First-principles data

Pd on Ta's site in ferroelectric LiTaO3 in R3c was studied in hybrid DFT (HSE06) (remark: this charge state isn't settled), where its distance from the Pd atom to its nearest neighbour, O (charge +3) equals 1.92 Å and its displacement of the Pd atom from the lattice site (charge +3) equals 0.26 Å.
Within hybrid DFT (HSE06), interstitial Pd in Dy2O3 in Ia-3 is found to have a distance from the Pd atom to its nearest neighbour, O (charge +4) of 2.03 Å, a distance from the Pd atom to its nearest neighbour, O (charge +3) of 2.06 Å, a distance from the Pd atom to its nearest neighbour, O (charge +2) of 2.25 Å, a distance from the Pd atom to its nearest neighbour, O (charge +1) of 2.26 Å, a distance from the Pd atom to its nearest neighbour, O (charge 0) of 1.99 Å and a distance from the Pd atom to its nearest neighbour, O (charge -2) of 2.29 Å.
Pd_Hf in hafnium zirconium oxide HfZrO4 in P21 (chemically ordered alloy) was studied in DFT (r2SCAN) (remark: this charge state isn't settled), where its distance from the Pd atom to its nearest neighbour, O (charge +2) equals 1.94 Å, its displacement of the Pd atom from the lattice site (charge +2) equals 0.50 Å, its distance from the Pd atom to its nearest neighbour, O (charge -2) equals 2.02 Å and its displacement of the Pd atom from the lattice site (charge -2) equals 0.30 Å.
Pd_i in wurtzite BeO in P63mc was studied in DD-RSH-CAM, where its distance from the Pd atom to its nearest neighbour, O (charge +4) equals 1.90 Å, its distance from the Pd atom to its nearest neighbour, O (charge +3) equals 1.92 Å, its distance from the Pd atom to its nearest neighbour, O (charge +2) equals 1.85 Å, its distance from the Pd atom to its nearest neighbour, O (charge +1) equals 1.94 Å, its distance from the Pd atom to its nearest neighbour, O (charge 0) equals 1.90 Å and its distance from the Pd atom to its nearest neighbour, Be (charge -2) equals 1.99 Å.